At the r2SCAN+rVV10 with HSE06 band edges level, Im-3m Nb(110) on I23 Bi12GeO20(110) (remark: this method failed a lab check: a barrier's change between two metals on one substrate) shows an electron injection barrier of 0.837 eV and a hole injection barrier of 2.53 eV. At the r2SCAN+rVV10 with HSE06 band edges level, ML PdSe2 in contact with In(001) (remark: the sheet didn't stay whole; this method failed a lab check: a barrier's change between two contacts, against spectra) shows an electron injection barrier of 0.635 eV and a hole injection barrier of 1.61 eV. At the r2SCAN+rVV10 with HSE06 band edges level, Fm-3m Au(111) on Pmn21 Ag3PS4(010) (remark: this method failed a lab check: a barrier's change between two metals on one substrate) shows an electron injection barrier of 1.41 eV and a hole injection barrier of 0.889 eV. At the r2SCAN+rVV10 with HSE06 band edges level, Cmcm TaB(010) on P4mm BaTiO3(100) (remark: this method failed a lab check: a barrier's change between two metals on one substrate) shows an electron injection barrier of 0.0908 eV and a hole injection barrier of 3.19 eV. According to r2SCAN+rVV10 with HSE06 band edges, Fm-3m Ag(111) on C2/c Al2Ge2O7(11-1) (remark: this method failed a lab check: a barrier's change between two metals on one substrate) has an electron injection barrier of 1.48 eV and a hole injection barrier of 4.18 eV. According to r2SCAN+rVV10 with HSE06 band edges, Pb(111)/β-YF3-structured YF3(010) has an electron injection barrier of 3.41 eV. According to r2SCAN+rVV10 with HSE06 band edges, hexagonal Re(10-11) on cubic LaAlO3(110) (remark: this method failed a lab check: a barrier's change between two metals on one substrate) has an electron injection barrier of 0.948 eV and a hole injection barrier of 3.92 eV. At the r2SCAN with HSE06 band edges level, a MnSi/Ge(110) stack shows an electron injection barrier of 0.568 eV and a hole injection barrier of 0.0850 eV. At the r2SCAN+rVV10 with HSE06 band edges level, trigonal TiTe2(0001) on NaCl-type KI(100) (remark: this method failed a lab check: a barrier's change between two metals on one substrate) shows an electron injection barrier of 3.56 eV and a hole injection barrier of 1.15 eV. According to r2SCAN+rVV10 with HSE06 band edges, face-centered cubic Pt(100) on wurtz-stannite AgCd2GaS4(010), fit 3 (remark: this method failed a lab check: a barrier's change between two metals on one substrate) has an electron injection barrier of 0.990 eV and a hole injection barrier of 1.24 eV. According to r2SCAN with hybrid band edges, amorphous NbTaO5 on 4H-SiC (remark: a learned potential made the glass; this method failed a lab check: barrier for electrons) has a conduction band offset (CBO, the insulator relative to the semiconductor) of 0.0540 eV. According to r2SCAN+rVV10 with HSE06 band edges, CrSi2-type NbGe2(0001) on orthorhombic RuGa2(001), fit 2 (remark: this method failed a lab check: a barrier's change between two metals on one substrate) has an electron injection barrier of 0.541 eV and a hole injection barrier of 0.0479 eV.